We ran transition-state theory on r2SCAN+rVV10 on the reaction Si-H + HCl → Si-Cl + H2 of one molecule with one Si-H bond in hydrogenated a-Si containing 10 atomic percent hydrogen (represented by H12Si108) (at a single 1.49 Å bond chosen to give a low transition state, with the attacked Si bonded to H at 1.49, Si at 2.40, Si at 2.44 and Si at 2.47 Å and the departing H bonded to 1 Si) (remark: not checked against measurements; a learned potential made the glass; other bonds change too; some cells of the glass have a lower form; the highest of 2 saddles; a higher saddle may lie on the way; no tunnelling or back reaction) and found that its log10 of the reaction rate per bond in s⁻¹ at 400 °C, in equilibrium with the gas at 1 bar is 1.1 and its log10 of the reaction rate per bond in s⁻¹ at 900 °C, in equilibrium with the gas at 1 bar is 3.3.
When the second transition state in the aqueous oxidation of the Si-Ge bond of SiH2-Ge on an edge of a ten-atom cage cut from silicon and capped with H, as on a (100) face, with Si elsewhere (a cluster model of SiGe) by H2O2 (3 further explicit waters, etchant at 1 mol/L, multistep oxidation; at this point: Ge-O forms, Si-Ge breaks, O-O breaks and 2 H transfers) is calculated with B3LYP-D4/C-PCM, the internuclear distance of the scissile Si–Ge bond to the leaving group is 2.560 Å and the imaginary-mode frequency ν_i (magnitude) is 383 cm⁻¹.
We ran r2SCAN+rVV10 on the band of the symmetric C-H stretch of CH3 bonded to N (4 modes per cell) at the reacting site after the step O-Mo(NMe2)3* → O-MoH(NMe2)2* + MeN=CH2 (earlier: Mo(NMe2)4 binds at O-H and loses NMe2 as HNMe2) on (101) surface of α-cristobalite SiO2 with 4.9 Q³ silanols/nm² (computational cell 1.6 nm² in area) (remark: the product may have lower forms) and found that its average bond length for the stretching mode is 1.097 Å and its axial component of the bond's Cartesian interatomic force constant is 28.7 eV/Å².
We ran r2SCAN on an O atom (bonded to 1 In, 1 Ga and 2 Zn; 3.24 Å from the defect) at an O vacancy (charge +2; the missing O was bonded to 2 In and 1 Ga; nearest metals Ga at 2.3 Å, In at 2.5 Å, Zn at 2.6 Å, In at 2.9 Å and Zn at 3.2 Å) in InGaZnO4 (amorphous, quench rate = 3 K/ps) (remark: such values missed their lab check; a learned potential made the glass; includes a lasting rearrangement of the glass) and found that its electric quadrupole coupling constant C_Q of the O-17 nucleus is -2.82 MHz and its asymmetry parameter η of the electric field gradient tensor is 0.40.
We ran r2SCAN on HSE06 geometries on Mg on Al's site next to interstitial H in theta-Al2O3 (C2/m) (charge -1, spin 1/2, on the Al site with 6 O at a mean 1.93 Å, about C1 symmetry, nucleus: O with 3 Al at 1.78 to 1.87 Å, 2.25 Å from the atom with the most spin) (remark: this charge is never the stable one; in a test radical the isotropic part was over 25% off the all-electron value) and found that its isotropic ¹⁷O hyperfine constant A_iso is -43.6 MHz and its anisotropic part b of the ¹⁷O hyperfine interaction (A∥ = a_iso + 2b) is -6.91 MHz.
We ran rev-vdW-DF2 on the dissociation of MoCl3* into MoCl2* and Cl* on the Si-terminated Mo3Si(110) surface precovered with 17.7 Si atoms/nm² (slab area 1.35 × 10⁻¹⁴ cm² per cell) (remark: the surface itself rearranges; the search may have missed a lower arrangement of the layer) and found that its d_TS(Mo-Cl), breaking bond is 3.14 Å, its TS imaginary mode frequency with a frozen slab (absolute value) is 24 cm⁻¹, its q_Bader(ads) at the TS is -1.32 e and its ZPE correction to the forward barrier is -0.01 eV.
When a Ga atom (bonded to 4 O; 3.46 Å from the defect) at an O vacancy holding one H (charge +1; as H on metal; the missing O was bonded to 2 Ga and 2 Zn; nearest metals Zn at 1.9 Å, Ga at 1.9 Å, Zn at 2.4 Å, Ga at 2.4 Å and Zn at 3.4 Å) in non-crystalline Ga-Zn oxide of metal composition Ga:Zn = 2:1 is calculated with LAK on r2SCAN geometries (remark: such values missed their lab check; a learned potential made the glass), the gallium-71 quadrupolar coupling C_Q is 13.9 MHz.
We ran HSE06 on a scandium-on-hafnium substitution (Sc(Hf)) in hafnon (hafnium silicate) (charge +1, spin 1, about C1 symmetry, nucleus: O with 1 Si at 1.65 Å and 2 Hf at 2.18 to 2.28 Å, 4.39 Å from the atom with the most spin) (remark: a lower, rearranged state exists) and found that its isotropic ¹⁷O hyperfine constant A_iso is -18.8 MHz, its anisotropic part b of the ¹⁷O hyperfine interaction (A∥ = a_iso + 2b) is -20.0 MHz, its ¹⁷O NQCC is 3.31 MHz, its η_Q is 0.50, its net unpaired spin inside the atomic Voronoi polyhedron is 0.238 electrons and its s-projected spin magnetization within the atom's PAW sphere is 0.006 electrons.